First-principles data

At the r²SCAN level, Zr2FePtBi2 (space group No. 122) shows an rms vibrational amplitude of bismuth in the c direction at 298 K of 0.069 Å and a root-mean-square displacement of bismuth perpendicular to the c axis at 298 K of 0.069 Å.
According to r²SCAN, BaMgPF (space group No. 129) has an rms vibrational amplitude of barium in the c direction at 298 K of 0.099 Å, a root-mean-square displacement of barium perpendicular to the c axis at 298 K of 0.096 Å, an rms vibrational amplitude of magnesium in the c direction at 298 K of 0.102 Å, a root-mean-square displacement of magnesium perpendicular to the c axis at 298 K of 0.087 Å, an rms vibrational amplitude of phosphorus in the c direction at 298 K of 0.095 Å and a root-mean-square displacement of phosphorus perpendicular to the c axis at 298 K of 0.087 Å.
At the r2SCAN+U level, Ag2NiMnO4 (space group No. 10) shows an rms vibrational amplitude of Ag in the a direction at 298 K of 0.097 Å, a b-axis RMS displacement of Ag at 298 K of 0.094 Å, an rms vibrational amplitude of silver in the c direction at 298 K of 0.075 Å, an rms vibrational amplitude of Ni in the a direction at 298 K of 0.065 Å, a b-axis RMS displacement of Ni at 298 K of 0.066 Å and an rms vibrational amplitude of nickel in the c direction at 298 K of 0.079 Å.
At the r²SCAN level, ScRhSi2 (space group No. 62) shows an rms vibrational amplitude of Si in the a direction at 298 K of 0.070 Å, a b-axis RMS displacement of Si at 298 K of 0.071 Å and an rms vibrational amplitude of silicon in the c direction at 298 K of 0.068 Å.
At the r²SCAN level, SmScSi (space group I4/mmm) shows an rms vibrational amplitude of samarium in the c direction at 298 K of 0.074 Å, a root-mean-square displacement of samarium perpendicular to the c axis at 298 K of 0.083 Å, an rms vibrational amplitude of scandium in the c direction at 298 K of 0.099 Å, a root-mean-square displacement of scandium perpendicular to the c axis at 298 K of 0.086 Å, an rms vibrational amplitude of silicon in the c direction at 298 K of 0.081 Å and a root-mean-square displacement of silicon perpendicular to the c axis at 298 K of 0.084 Å.
According to r²SCAN, BaTe2O6 (space group No. 63) has an rms vibrational amplitude of Ba in the a direction at 298 K of 0.121 Å, a b-axis RMS displacement of Ba at 298 K of 0.102 Å, an rms vibrational amplitude of barium in the c direction at 298 K of 0.140 Å, an rms vibrational amplitude of Te in the a direction at 298 K of 0.067 Å, a b-axis RMS displacement of Te at 298 K of 0.076 Å and an rms vibrational amplitude of tellurium in the c direction at 298 K of 0.066 Å.
According to r²SCAN, Na3NpO4(OH)2·2H2O (space group No. 14) has an rms vibrational amplitude of O in the a direction at 298 K of 0.128 Å, a b-axis RMS displacement of O at 298 K of 0.157 Å, an rms vibrational amplitude of oxygen in the c direction at 298 K of 0.131 Å, an rms vibrational amplitude of H in the a direction at 298 K of 0.160 Å, a b-axis RMS displacement of H at 298 K of 0.180 Å and an rms vibrational amplitude of hydrogen in the c direction at 298 K of 0.177 Å.
At the r²SCAN level, chromium disilicide (space group No. 70) shows an rms vibrational amplitude of Cr in the a direction at 298 K of 0.047 Å, a b-axis RMS displacement of Cr at 298 K of 0.051 Å, an rms vibrational amplitude of chromium in the c direction at 298 K of 0.050 Å, an rms vibrational amplitude of Si in the a direction at 298 K of 0.057 Å, a b-axis RMS displacement of Si at 298 K of 0.064 Å and an rms vibrational amplitude of silicon in the c direction at 298 K of 0.060 Å.
According to r²SCAN, MgCuP (space group No. 62) has an rms vibrational amplitude of P in the a direction at 298 K of 0.077 Å, a b-axis RMS displacement of P at 298 K of 0.077 Å and an rms vibrational amplitude of phosphorus in the c direction at 298 K of 0.078 Å.
At the r2SCAN+rVV10 level, magnesium tetrafluoroborate (space group No. 12) shows an rms vibrational amplitude of Mg in the a direction at 298 K of 0.090 Å, a b-axis RMS displacement of Mg at 298 K of 0.089 Å, an rms vibrational amplitude of magnesium in the c direction at 298 K of 0.125 Å, an rms vibrational amplitude of B in the a direction at 298 K of 0.098 Å, a b-axis RMS displacement of B at 298 K of 0.106 Å and an rms vibrational amplitude of boron in the c direction at 298 K of 0.115 Å.
According to r2SCAN+U, Ba3CoRu2O9 (space group P-3m1) has an rms vibrational amplitude of barium in the c direction at 298 K of 0.072 Å, a root-mean-square displacement of barium perpendicular to the c axis at 298 K of 0.073 Å, an rms vibrational amplitude of cobalt in the c direction at 298 K of 0.068 Å, a root-mean-square displacement of cobalt perpendicular to the c axis at 298 K of 0.069 Å, an rms vibrational amplitude of ruthenium in the c direction at 298 K of 0.052 Å and a root-mean-square displacement of ruthenium perpendicular to the c axis at 298 K of 0.053 Å.
At the r²SCAN level, Al2SnO4 (space group No. 40) shows an rms vibrational amplitude of Al in the a direction at 298 K of 0.078 Å, a b-axis RMS displacement of Al at 298 K of 0.085 Å, an rms vibrational amplitude of aluminum in the c direction at 298 K of 0.074 Å, an rms vibrational amplitude of Sn in the a direction at 298 K of 0.095 Å, a b-axis RMS displacement of Sn at 298 K of 0.088 Å and an rms vibrational amplitude of tin in the c direction at 298 K of 0.095 Å.
At the r2SCAN+U level, NiU2O6 (space group No. 150) shows an rms vibrational amplitude of nickel in the c direction at 298 K of 0.078 Å, a root-mean-square displacement of nickel perpendicular to the c axis at 298 K of 0.069 Å, an rms vibrational amplitude of uranium in the c direction at 298 K of 0.057 Å, a root-mean-square displacement of uranium perpendicular to the c axis at 298 K of 0.062 Å, an rms vibrational amplitude of oxygen in the c direction at 298 K of 0.089 Å and a root-mean-square displacement of oxygen perpendicular to the c axis at 298 K of 0.087 Å.
According to r²SCAN, CuCrZrS4 (space group No. 8) has an rms vibrational amplitude of Zr in the a direction at 298 K of 0.112 Å, a b-axis RMS displacement of Zr at 298 K of 0.080 Å, an rms vibrational amplitude of zirconium in the c direction at 298 K of 0.098 Å, an rms vibrational amplitude of S in the a direction at 298 K of 0.088 Å, a b-axis RMS displacement of S at 298 K of 0.084 Å and an rms vibrational amplitude of sulfur in the c direction at 298 K of 0.090 Å.
According to r²SCAN, Tl3BO3 (space group P63/m) has an rms vibrational amplitude of thallium in the c direction at 298 K of 0.152 Å, a root-mean-square displacement of thallium perpendicular to the c axis at 298 K of 0.152 Å, an rms vibrational amplitude of boron in the c direction at 298 K of 0.120 Å, a root-mean-square displacement of boron perpendicular to the c axis at 298 K of 0.124 Å, an rms vibrational amplitude of oxygen in the c direction at 298 K of 0.170 Å and a root-mean-square displacement of oxygen perpendicular to the c axis at 298 K of 0.148 Å.
According to r²SCAN, Cu3VTe2Se2 (space group No. 35) has an rms vibrational amplitude of Te in the a direction at 298 K of 0.096 Å, a b-axis RMS displacement of Te at 298 K of 0.108 Å, an rms vibrational amplitude of tellurium in the c direction at 298 K of 0.105 Å, an rms vibrational amplitude of Se in the a direction at 298 K of 0.105 Å, a b-axis RMS displacement of Se at 298 K of 0.099 Å and an rms vibrational amplitude of selenium in the c direction at 298 K of 0.103 Å.
According to r²SCAN, K-dawsonite (potassium aluminum carbonate hydroxide) has an rms vibrational amplitude of H in the a direction at 298 K of 0.182 Å, a b-axis RMS displacement of H at 298 K of 0.143 Å, an rms vibrational amplitude of hydrogen in the c direction at 298 K of 0.158 Å, an rms vibrational amplitude of C in the a direction at 298 K of 0.131 Å, a b-axis RMS displacement of C at 298 K of 0.088 Å and an rms vibrational amplitude of carbon in the c direction at 298 K of 0.100 Å.
According to r2SCAN+rVV10, Tl4ThTe4 (space group No. 12) has an rms vibrational amplitude of Te in the a direction at 298 K of 0.152 Å, a b-axis RMS displacement of Te at 298 K of 0.124 Å and an rms vibrational amplitude of tellurium in the c direction at 298 K of 0.148 Å.
According to r2SCAN+U, BaCaCrF7 (space group No. 13) has an rms vibrational amplitude of Cr in the a direction at 298 K of 0.081 Å, a b-axis RMS displacement of Cr at 298 K of 0.083 Å, an rms vibrational amplitude of chromium in the c direction at 298 K of 0.077 Å, an rms vibrational amplitude of F in the a direction at 298 K of 0.117 Å, a b-axis RMS displacement of F at 298 K of 0.119 Å and an rms vibrational amplitude of fluorine in the c direction at 298 K of 0.116 Å.
At the r²SCAN level, zinc pyroarsenate (space group No. 15) shows an rms vibrational amplitude of Zn in the a direction at 298 K of 0.105 Å, a b-axis RMS displacement of Zn at 298 K of 0.079 Å, an rms vibrational amplitude of zinc in the c direction at 298 K of 0.101 Å, an rms vibrational amplitude of As in the a direction at 298 K of 0.084 Å, a b-axis RMS displacement of As at 298 K of 0.081 Å and an rms vibrational amplitude of arsenic in the c direction at 298 K of 0.077 Å.
According to r2SCAN+U, Sr2PbO4-type manganese orthogermanate has an rms vibrational amplitude of O in the a direction at 298 K of 0.073 Å, a b-axis RMS displacement of O at 298 K of 0.075 Å and an rms vibrational amplitude of oxygen in the c direction at 298 K of 0.071 Å.
At the r²SCAN level, orthorhombic cordierite Mg2Al4Si5O18 shows an rms vibrational amplitude of Mg in the a direction at 298 K of 0.073 Å, a b-axis RMS displacement of Mg at 298 K of 0.071 Å, an rms vibrational amplitude of magnesium in the c direction at 298 K of 0.084 Å, an rms vibrational amplitude of Al in the a direction at 298 K of 0.068 Å, a b-axis RMS displacement of Al at 298 K of 0.071 Å and an rms vibrational amplitude of aluminum in the c direction at 298 K of 0.070 Å.
At the r2SCAN+rVV10 level, Bi3Se4Br (space group C2/m) shows an rms vibrational amplitude of Bi in the a direction at 298 K of 0.135 Å, a b-axis RMS displacement of Bi at 298 K of 0.117 Å, an rms vibrational amplitude of bismuth in the c direction at 298 K of 0.134 Å, an rms vibrational amplitude of Se in the a direction at 298 K of 0.120 Å, a b-axis RMS displacement of Se at 298 K of 0.104 Å and an rms vibrational amplitude of selenium in the c direction at 298 K of 0.125 Å.
According to r²SCAN, La3BeVS7 (space group No. 173) has an rms vibrational amplitude of sulfur in the c direction at 298 K of 0.093 Å and a root-mean-square displacement of sulfur perpendicular to the c axis at 298 K of 0.096 Å.